When an isolated Zn adatom on 2 ML of pseudomorphic Zn on Cu(111) is calculated with transition-state theory on RPBE with r²SCAN+rVV10's prefactor (remark: not checked against measurements; the added element's arrangement is assumed; only a scale, as the barrier is under 3 kT), the surface-diffusion hop rate per path, lowest-barrier direction, 25 °C is 2e+11 s⁻¹, the surface-diffusion hop rate per path, lowest-barrier direction, 100 °C is 2.5e+11 s⁻¹, the surface-diffusion hop rate per path, lowest-barrier direction, 250 °C is 3.3e+11 s⁻¹ and the surface-diffusion hop rate per path, lowest-barrier direction, 400 °C is 3.9e+11 s⁻¹.
We ran transition-state theory on PBEsol on a single Ru adatom on Ta(110) with Ti in a quarter of its top layer (remark: not checked against measurements; the added element's arrangement is assumed) and found that its surface-diffusion hop rate per path, lowest-barrier direction, 25 °C is 0.53 s⁻¹, its surface-diffusion hop rate per path, lowest-barrier direction, 100 °C is 170 s⁻¹, its surface-diffusion hop rate per path, lowest-barrier direction, 250 °C is 130000 s⁻¹ and its surface-diffusion hop rate per path, lowest-barrier direction, 400 °C is 5e+06 s⁻¹.
When a single Cl adatom on Ru(0001) is calculated with transition-state theory on RPBE with r²SCAN+rVV10's prefactor (remark: the same calculation in r2SCAN+rVV10 missed its lab check on barriers; only a scale, as the barrier is under 3 kT), the surface-diffusion hop rate per path, lowest-barrier direction, 400 °C is 2.1e+11 s⁻¹.
We ran transition-state theory on RPBE with r²SCAN+rVV10's prefactor on a single N adatom on W(110) (remark: the same calculation in r2SCAN+rVV10 missed its lab check on barriers) and found that its surface-diffusion hop rate per path, lowest-barrier direction, 25 °C is 260 s⁻¹, its surface-diffusion hop rate per path, lowest-barrier direction, 100 °C is 26000 s⁻¹, its surface-diffusion hop rate per path, lowest-barrier direction, 250 °C is 5.1e+06 s⁻¹ and its surface-diffusion hop rate per path, lowest-barrier direction, 400 °C is 9.2e+07 s⁻¹.
When the Cu monomer on Mo(110) with a quarter of the first-layer atoms replaced by Al is calculated with transition-state theory on r²SCAN+rVV10 (remark: not checked against measurements; the added element's arrangement is assumed), the surface-diffusion hop rate per path, lowest-barrier direction, 25 °C is 210000 s⁻¹, the surface-diffusion hop rate per path, lowest-barrier direction, 100 °C is 4.7e+06 s⁻¹, the surface-diffusion hop rate per path, lowest-barrier direction, 250 °C is 1.6e+08 s⁻¹ and the surface-diffusion hop rate per path, lowest-barrier direction, 400 °C is 1.2e+09 s⁻¹.
We ran transition-state theory on RPBE on an individual B atom on the (0001) surface of Co (remark: the same calculation in r2SCAN+rVV10 missed its lab check on barriers) and found that its surface-diffusion hop rate per path, lowest-barrier direction, 25 °C is 5.1e+10 s⁻¹ and its surface-diffusion hop rate per path, lowest-barrier direction, 100 °C is 1.4e+11 s⁻¹.
We ran transition-state theory on RPBE with PBEsol's prefactor on a single Cu adatom on Ir(110) (remark: the same calculation in r2SCAN+rVV10 missed its lab check on barriers) and found that its surface-diffusion hop rate per path, lowest-barrier direction, 25 °C is 1600 s⁻¹, its surface-diffusion hop rate per path, lowest-barrier direction, 100 °C is 120000 s⁻¹, its surface-diffusion hop rate per path, lowest-barrier direction, 250 °C is 1.5e+07 s⁻¹ and its surface-diffusion hop rate per path, lowest-barrier direction, 400 °C is 2.3e+08 s⁻¹.